ωB97M-V//r2SCAN+rVV10 gives the etch step (*Ge)2(*GeCl)SiCl + Cl2(g) → (*Ge)2SiCl2 + *GeCl2 (Cl2 breaking the Si-Ge dimer bond; Ge in place of three of the site's Si neighbours) on Cl-terminated Si(100)-(2×1), one Cl per dimer atom (1.18 nm² slab cell) (remark: not checked against measurements) a reactant adsorption energy before reaction (negative means binding) of -0.17 eV, a reaction energy with the separated reactants as the zero of energy of -1.52 eV and a minimum ΔE_rxn over the sites sampled (separated reactants → product) of -1.45 eV.
HSE06-D3(BJ)//r2SCAN+rVV10 gives the reaction O-SiPh(OMe)2* + H2O → O-SiPh(OH)(OMe)* + MeOH (co-reactant's ligand exchange; following O-H* + SiPh(OMe)3 → O-SiPh(OMe)2* + MeOH; the grafted Si is bonded to one O of the surface) on amorphous SiO2 with 4.1 OH/nm² (in-plane supercell area 1.45 nm²) (remark: not checked against measurements; one patch of a glass that a learned potential made) a reactant adsorption energy (negative if bound) of -0.58 eV, an energy change on going from the separated reactants to the separated products of 0.17 eV, an energy of reaction from isolated reactants to isolated products, at the best site identified of 0.05 eV, a reaction energy from separated reactants to adsorbed products, before desorption of -0.10 eV and a product desorption energy of 0.27 eV.